Simulation summary

| crystal | symmetry | case | theory | remark | isotropic ²⁷Al hyperfine coupling a [MHz] | axial ²⁷Al hyperfine coupling b (A∥ = a + 2b) [MHz] |
|---|---|---|---|---|---|---|
| α-Al2O3 | R-3c | Ca on Al's site next to Si on Al's site, charge +2, spin 1, about C1 symmetry, nucleus: Al with 6 O at 1.80 to 2.15 Å, 5.86 Å from the atom with the most spin | PBEsol on HSE06 geometries | the isotropic part lacks core polarization | -7.08 | 0.07 |
| AlN (aluminum nitride) | - | C-C pair (C_N–C_N), charge +3, spin 1/2, about Cs symmetry, nucleus: Al with 3 N at 1.81 to 2.19 Å, 2 C at 1.93 to 2.24 Å and 2 Al at 2.61 Å, 2.24 Å from the atom with the most spin | PBEsol on HSE06 geometries | the isotropic part lacks core polarization | 151 | 14.2 |